Calculated properties

Sn-doped rutile GeO₂ (P42/mnm) with 6.25% of the Ge sites substituted (2.2×10²¹ cm⁻³), neutral dopants on a regular lattice, r2SCAN cell of the dopant-free crystal, SOC off
functional: TASK on r2SCAN geometries
remark: not checked against measurements
number of itinerant carriers in the host bands per dopant: 0.00

heavily doped AlSb (F-43m) with 3.12% substitution of Al by Ge ([Ge] = 5.4×10²⁰ cm⁻³), without spin-orbit coupling, r2SCAN+rVV10 cell size and shape kept as before doping, periodically spaced neutral dopants
functional: r²SCAN
remark: not checked against measurements; one dopant per cell can't show mixed charge states
number of itinerant carriers in the host bands per dopant: 0.00

Zn₂SnO₄ (P₄₁₂₂) with 12.5% of the Zn sites occupied by Si (3.1×10²¹ cm⁻³), ordered neutral dopants, site CN = 4 (O neighbors), undoped-host lattice (r2SCAN), site sym. 1, w/o SOC
functional: TASK on r2SCAN geometries
remark: not checked against measurements; the host is distorted throughout the cell; one dopant per cell can't show mixed charge states
number of itinerant carriers in the host bands per dopant: 0.00

HfS₂(P-3m1):Nb_Hf 2.08%, 3.1×10²⁰ cm⁻³, bulk layered crystal, periodic array of neutral dopants, at the undoped r2SCAN+rVV10 lattice, site symmetry 2/m, no spin-orbit coupling
functional: r2SCAN on r2SCAN+rVV10 geometries
remark: not checked against measurements; another form is close in energy, and other methods may prefer it; one dopant per cell can't show mixed charge states
number of itinerant carriers in the host bands per dopant: 0.00

GaP (F-43m) with Tl on 3.12% of the Ga sites (7.7×10²⁰ cm⁻³), periodic array of neutral dopants, at the undoped r2SCAN lattice, no spin-orbit coupling
functional: HSE06 on r2SCAN geometries
remark: not checked against measurements
number of itinerant carriers in the host bands per dopant: 0.00
calculated host Eg without dopants: 2.262 eV
calculated HOMO–LUMO gap of the doped supercell over the sampled k-points: 2.227 eV

heavily lead-doped 3C-SiC (F-43m) with 1.56% carbon-site substitution (7.6×10²⁰ cm⁻³), neutral dopants on a regular lattice, r2SCAN cell of the dopant-free crystal, SOC off
functional: LAK on r2SCAN geometries
remark: not checked against measurements
number of itinerant carriers in the host bands per dopant: 0.00

rutile GeO2 (P42/mnm) with Nb on 6.25% of the Ge sites (2.2×10²¹ cm⁻³), periodic array of neutral dopants, at the undoped r2SCAN lattice, no spin-orbit coupling
functional: HSE06 on r2SCAN geometries
remark: not checked against measurements; one dopant per cell can't show mixed charge states
number of itinerant carriers in the host bands per dopant: 0.00

In₂O₃ in the Ia-3 structure with 1.56% substitution of In by Bi (4.8×10²⁰ cm⁻³), ordered neutral dopants, site CN = 6 (O neighbors), undoped-host lattice (r2SCAN), site sym. -3, w/o SOC
functional: r²SCAN
remark: not checked against measurements; another form is close in energy, and other methods may prefer it; one dopant per cell can't show mixed charge states
number of itinerant carriers in the host bands per dopant: 0.00

heavily Tl-doped diamond (Fd-3m, doping concentration 2.8 × 10²¹ cm⁻³, 1.56% of C lattice sites), neutral dopants on a regular lattice, r2SCAN cell of the dopant-free crystal, SOC off
functional: HSE06 on r2SCAN geometries
remark: not checked against measurements; one dopant per cell can't show mixed charge states
number of itinerant carriers in the host bands per dopant: 0.00

γ-InSe (R3m) with Ge on 2% of the In sites (3.4×10²⁰ cm⁻³), bulk layered crystal, periodic array of neutral dopants, site beside 3 Se and 1 In (in its layer's upper half, along z), at the undoped r2SCAN+rVV10 lattice, site symmetry 3m, no spin-orbit coupling
functional: LAK on r2SCAN+rVV10 geometries
remark: not checked against measurements; another form is close in energy, and other methods may prefer it; one dopant per cell can't show mixed charge states
number of itinerant carriers in the host bands per dopant: 0.00

heavily Y-doped GaN (P6₃mc) at a doping level of 6.1×10²⁰ cm⁻³ (1.39% of Ga replaced), neutral dopants on a regular lattice, r2SCAN cell of the dopant-free crystal, SOC off
functional: LAK on r2SCAN geometries
remark: not checked against measurements
number of itinerant carriers in the host bands per dopant: 0.00

MoS₂ (2H polytype, P63/mmc) containing 7.7×10²⁰ Cl atoms per cm³ on 2.08% of its S lattice sites, bulk vdW solid, neutral dopant array, undoped-host lattice parameters from r2SCAN+rVV10, site point group m, SOC off
functional: TASK on r2SCAN+rVV10 geometries
remark: not checked against measurements; another form is close in energy, and other methods may prefer it; one dopant per cell can't show mixed charge states
number of itinerant carriers in the host bands per dopant: 0.00

InGaZnO4 (R3m) with B on 11.1% of the Ga sites (1.4×10²¹ cm⁻³), crystal with Ga and Zn in separate layers, periodic array of neutral dopants, at the undoped r2SCAN lattice, site symmetry m, no spin-orbit coupling
functional: LAK on r2SCAN geometries
remark: not checked against measurements; another form is close in energy, and other methods may prefer it
number of itinerant carriers in the host bands per dopant: 0.00

heavily doped InSb (F-43m) with 3.12% substitution of In by Tl ([Tl] = 4.5×10²⁰ cm⁻³), without spin-orbit coupling, r2SCAN+rVV10 cell size and shape kept as before doping, periodically spaced neutral dopants
functional: HSE06 on r2SCAN geometries
remark: not checked against measurements
number of itinerant carriers in the host bands per dopant: 0.00
calculated host Eg without dopants: 0.317 eV
calculated HOMO–LUMO gap of the doped supercell over the sampled k-points: 0.261 eV

R3m InGaZnO₄ with Sc substituted for 6.25% of the Ga atoms (7.7×10²⁰ cm⁻³), periodically doped crystal, Ga and Zn segregated by layer, neutral dopants, cell held at the pristine r2SCAN size and shape, no spin-orbit interaction
functional: r²SCAN
remark: not checked against measurements
number of itinerant carriers in the host bands per dopant: 0.00

2H-MoSe2 (P63/mmc) with S on 6.25% of the Se sites (2.0×10²¹ cm⁻³), bulk layered crystal, periodic array of neutral dopants, at the undoped r2SCAN+rVV10 lattice, no spin-orbit coupling
functional: HSE06 on r2SCAN+rVV10 geometries
remark: not checked against measurements
number of itinerant carriers in the host bands per dopant: 0.00
calculated host Eg without dopants: 1.388 eV
calculated HOMO–LUMO gap of the doped supercell over the sampled k-points: 1.384 eV

MgZnO₂(Pmc21):Sn_Mg 6.25%, 1.3×10²¹ cm⁻³, long-range-ordered alloy, regularly spaced neutral dopants, constrained to the pristine r2SCAN cell, no SO coupling
functional: TASK on r2SCAN geometries
remark: not checked against measurements; one dopant per cell can't show mixed charge states
number of itinerant carriers in the host bands per dopant: 0.00

heavily doped AlSb (F-43m) with 3.12% substitution of Sb by O ([O] = 5.4×10²⁰ cm⁻³), neutral dopants in periodic images, cell of undoped host at r2SCAN+rVV10, 3m, no SOC
functional: HSE06 on r2SCAN geometries
remark: not checked against measurements; one dopant per cell can't show mixed charge states
number of itinerant carriers in the host bands per dopant: 0.00

heavily doped InAs (F-43m) with 3.12% substitution of In by Sc ([Sc] = 5.6×10²⁰ cm⁻³), without spin-orbit coupling, r2SCAN+rVV10 cell size and shape kept as before doping, periodically spaced neutral dopants
functional: HSE06 on r2SCAN geometries
remark: not checked against measurements
number of itinerant carriers in the host bands per dopant: 0.00
calculated host Eg without dopants: 0.381 eV
calculated HOMO–LUMO gap of the doped supercell over the sampled k-points: 0.548 eV

Zn₂SnO₄ (P₄₁₂₂) with 25% of the Sn sites occupied by Ge (3.1×10²¹ cm⁻³), neutral dopants on a regular lattice, r2SCAN cell of the dopant-free crystal, SOC off
functional: TASK on r2SCAN geometries
remark: not checked against measurements
number of itinerant carriers in the host bands per dopant: 0.00

In2O3 (Ia-3) with Se on 4.17% of the O sites (1.9×10²¹ cm⁻³), periodic array of neutral dopants, at the undoped r2SCAN lattice, no spin-orbit coupling
functional: HSE06 on r2SCAN geometries
remark: not checked against measurements
number of itinerant carriers in the host bands per dopant: 0.00
calculated host Eg without dopants: 2.587 eV

heavily doped InP (F-43m) with 1.56% substitution of In by Tl ([Tl] = 3.1×10²⁰ cm⁻³), without spin-orbit coupling, r2SCAN+rVV10 cell size and shape kept as before doping, periodically spaced neutral dopants
functional: LAK on r2SCAN geometries
remark: not checked against measurements
number of itinerant carriers in the host bands per dopant: 0.00

2H-MoSe2 (P63/mmc) with Sn on 4.17% of the Mo sites (6.7×10²⁰ cm⁻³), bulk layered crystal, periodic array of neutral dopants, at the undoped r2SCAN+rVV10 lattice, no spin-orbit coupling
functional: TASK on r2SCAN+rVV10 geometries
remark: not checked against measurements; one dopant per cell can't show mixed charge states
number of itinerant carriers in the host bands per dopant: 0.00

heavily Ge-doped diamond (Fd-3m, doping concentration 5.5 × 10²¹ cm⁻³, 3.12% of C lattice sites), neutral dopants on a regular lattice, r2SCAN cell of the dopant-free crystal, SOC off
functional: TASK on r2SCAN geometries
remark: not checked against measurements
number of itinerant carriers in the host bands per dopant: 0.00

Ge_Mg-doped MgZnO₂ (Pmc2_1, 3.12% of Mg sites, 6.6×10^20 cm^-3), long-range-ordered alloy, regularly spaced neutral dopants, constrained to the pristine r2SCAN cell, no SO coupling
functional: LAK on r2SCAN geometries
remark: not checked against measurements; one dopant per cell can't show mixed charge states
number of itinerant carriers in the host bands per dopant: 0.00

bulk AlN (P63mc) in which antimony occupies 2.78% of the nitrogen positions (impurity density 1.3×10²¹ cm⁻³), neutral dopants on a regular lattice, r2SCAN cell of the dopant-free crystal, SOC off
functional: LAK on r2SCAN geometries
remark: not checked against measurements
number of itinerant carriers in the host bands per dopant: 0.00